Pt2KCsO4 (Pm), Ba substitutional on Cs, substituted fraction x = 1/4 by DFT-HSE06 (remark: doubtful: the cells may differ in a second way, such as a distortion that only some of them made, so their differences needn't come from the stated change) => density of states within about 0.4 eV of the Fermi level 0.287 states/eV per atom
MoNaCl6 (R-3), neutral Cl self-interstitial, 32 atoms per supercell by DFT-r2SCAN => density of states within about 0.4 eV of the Fermi level 0.307 states/eV per atom, spin polarisation near the Fermi level 94.14 %, net spin moment of the cell 2.999 μB, largest spin moment on one atom 0.925 μB
Nb3WV2C6 (Pm), neutral Nb vacancy (site 2 of 3), 24-atom cell by DFT-PBEsol => density of states within about 0.4 eV of the Fermi level 0.384 states/eV per atom
CaGa2Sn (Pnma) by AM05 => density of states within about 0.4 eV of the Fermi level 0.271 states/eV per atom
Cr3Si (Pm-3n), Sb substitutional on Cr, substituted fraction x = 1/24 by r2SCAN+SOC => density of states within about 0.4 eV of the Fermi level 0.702 states/eV per atom
Mg2InGa (P4/mmm), Zn substituting for In, 8.33% Zn by DFT-r2SCAN (remark: doubtful) => density of states within about 0.4 eV of the Fermi level 0.325 states/eV per atom
TiWZr2Te8 (C2/m) by DFT (LDA) => density of states within about 0.4 eV of the Fermi level 0.580 states/eV per atom
GaFeHf4 (P4/mcc), Sn substitutional on Ga, substituted fraction x = 1/4 by r2SCAN+rVV10 => density of states within about 0.4 eV of the Fermi level 0.933 states/eV per atom
MgCd3Ta4Cu16 (P-43m) by DFT-PBEsol => density of states within about 0.4 eV of the Fermi level 0.682 states/eV per atom, energy of mixing from MgTaCu4 and CdTaCu4 in the F-43m structure -2.905 meV/atom
SnGa4Pd3La2 (P-4m2), neutral H in an interstitial position, 30 atoms per supercell by MS1 => density of states within about 0.4 eV of the Fermi level 0.476 states/eV per atom
Pt2CoFe5 (I4/mmm), neutral Pt vacancy, 32 atoms per supercell by DFT-PBEsol => density of states within about 0.4 eV of the Fermi level 1.159 states/eV per atom, spin polarisation near the Fermi level -35.26 %, net spin moment of the cell 61.93 μB, largest spin moment on one atom 2.703 μB
Al6CuNi3Pt2 (Cm) by DFT-HSE06 => density of states within about 0.4 eV of the Fermi level 0.222 states/eV per atom
cubic ReO3, As substitutional on O, substituted fraction x = 1/24 by DFT-r2SCAN => density of states within about 0.4 eV of the Fermi level 0.260 states/eV per atom
Al3Ti (I4/mmm), Zr substitutional on Ti (site 1 of 2), with 12.5% zirconium by optB88-vdW => density of states within about 0.4 eV of the Fermi level 0.381 states/eV per atom
Cu4Ni4Sr3 (I-42m), Y substitutional on Sr, substituted fraction x = 1/9 by DFT-r2SCAN (remark: doubtful: the average over energy may be far from the value at the Fermi level itself, and can even change the other way) => density of states within about 0.4 eV of the Fermi level 0.429 states/eV per atom
SnGe8Si (R3m), In substitutional on Ge (site 4 of 8), substituted fraction x = 1/24 by r2SCAN+SOC => density of states within about 0.4 eV of the Fermi level 0.116 states/eV per atom
CuNiRu2 (P2/m) by DFT-HSE06 => density of states within about 0.4 eV of the Fermi level 0.856 states/eV per atom
delafossite CoPdO2 by DFT-r2SCAN => density of states within about 0.4 eV of the Fermi level 0.182 states/eV per atom
AlCr7VTa3 (P3m1) by DFT-r2SCAN => density of states within about 0.4 eV of the Fermi level 0.753 states/eV per atom
ZrCo6Si4 (P-6m2), neutral H in an interstitial position, 33 atoms per supercell by r2SCAN+rVV10 => density of states within about 0.4 eV of the Fermi level 0.584 states/eV per atom
Au3Ag3Pd2Hf4 (I4mm) by DFT-r2SCAN => density of states within about 0.4 eV of the Fermi level 0.341 states/eV per atom, energy of mixing from Hf2PdAu3 and Hf2PdAg3 in the P4mm structure -5.045 meV/atom
TaWGeSi3 (P4mm), Zr substituting for W, 1 in 4 by WC => density of states within about 0.4 eV of the Fermi level 0.270 states/eV per atom
MgLa2FeSe5S (P1) by DFT-PBEsol => density of states within about 0.4 eV of the Fermi level 0.503 states/eV per atom, spin polarisation near the Fermi level -58.99 %, largest spin moment on one atom 1.322 μB, energy of mixing from MgLa2FeS6 and MgLa2FeSe6 in the R-3 structure -0.272 meV/atom
Sc5MgSe6 (C2/m) by GAM => density of states within about 0.4 eV of the Fermi level 0.592 states/eV per atom
Y4Se3S (Pm-3m), Ti substitutional on Y (next to 6 Se), substituted fraction x = 1/16 by DFT-PBEsol (remark: doubtful: the average over energy may be far from the value at the Fermi level itself, and can even change the other way) => density of states within about 0.4 eV of the Fermi level 0.537 states/eV per atom
Sc3ZrPd12 (P4/mmm), neutral Sc vacancy (site 2 of 2), 32-atom cell by r2SCAN+SOC => density of states within about 0.4 eV of the Fermi level 0.665 states/eV per atom
ZrTiAu6 (C2/m), neutral Ti-on-Au antisite (next to 8 Au, 2 Ti and 2 Zr), 32-atom cell by OFR2 => density of states within about 0.4 eV of the Fermi level 0.711 states/eV per atom
Ni5Pt6P (Immm) by r2SCAN+rVV10 => density of states within about 0.4 eV of the Fermi level 0.947 states/eV per atom, spin polarisation near the Fermi level -61.86 %, largest spin moment on one atom 0.941 μB
Ag (Fm-3m), Nb substituting for Ag, 1 in 27 by HSEsol (remark: doubtful) => density of states within about 0.4 eV of the Fermi level 0.366 states/eV per atom
SrAu4Zn6 (P-6m2) by PBEsol+D3(BJ) => density of states within about 0.4 eV of the Fermi level 0.367 states/eV per atom
WTi2IrO8 (Cmm2), neutral O vacancy (site 3 of 4), 24-atom cell by DFT-PBEsol => density of states within about 0.4 eV of the Fermi level 0.146 states/eV per atom
Sn4Ni2Co (R-3m), Al substitutional on Ni, with 12.5% aluminum by rev-vdW-DF2 => density of states within about 0.4 eV of the Fermi level 0.541 states/eV per atom